{"formula": "α-cristobalite SiO2(101) with 4.9 single silanols per nm²", "case": "gain peak (mostly the symmetric C-H stretch of CH3 bonded to N) in the infrared difference spectrum (after less before, reacting groups only, field normal to the surface, 20 cm-1 line width) of the step O-SiMe3* + ZrCp(NMe2)3 → O-Zr(C5H5)(NMe2)2* + SiMe3(NMe2) (earlier: SiMe3(NMe2) binds at O-H and loses NMe2 as HNMe2), 1.6 nm² cell", "xc": "r2SCAN+rVV10", "remark": "not checked against measurements; the product may have lower forms", "per-cell gain in infrared absorption intensity, given as that of one equally tall line [km/mol]": 34}
{"formula": "β-phase Si3N4 (0001) surface with areal densities of 6.0 NH2/nm² and 6.0 NH/nm²", "case": "gain peak (mostly the N-H stretch of hydrogen-bonded NH bonded to two Si) in the infrared difference spectrum (after less before, reacting groups only, field normal to the surface, 20 cm-1 line width) of the step N-H* + B2H6 → N-B2H5* + H2, A_cell = 1.5 nm²", "xc": "r2SCAN+rVV10", "remark": "not checked against measurements; the product may have lower forms", "per-cell gain in infrared absorption intensity, given as that of one equally tall line [km/mol]": 19}
{"formula": "bare Ge(100), with buckled dimers (p(2×2))", "case": "gain peak (mostly the rock of CH3 bonded to N; the higher in wavenumber of 2 such) in the infrared difference spectrum (after less before, reacting groups only, field normal to the surface, 20 cm-1 line width) of the step Hf(NEtMe)4 → Hf(NEtMe)3* + NEtMe*, 1.3 nm² cell", "xc": "r2SCAN+rVV10", "remark": "not checked against measurements; the product may have lower forms", "per-cell gain in infrared absorption intensity, given as that of one equally tall line [km/mol]": 33}